Q: What does r2SCAN give for InAl3AsBi3 [#38] (remark: without LO-TO splitting)?
A: The highest zone-center phonon frequency is 323 cm⁻¹.